| Formula | Space group | Method | Shear modulus (VRH average) [GPa] | VRH Young's modulus [GPa] | Poisson's ratio (Voigt–Reuss–Hill average) | Longitudinal sound speed in the polycrystalline material [km s⁻¹] | Transverse wave speed c_T in a polycrystalline solid [km s⁻¹] | Elastic-constant Debye temperature T_D [K] |
|---|---|---|---|---|---|---|---|---|
| MoVSi | Ima2 | PET-MAD-S 1.6 (machine-learned potential) | 117.0 | 293.2 | 0.253 | 7.074 | 4.069 | 562.2 |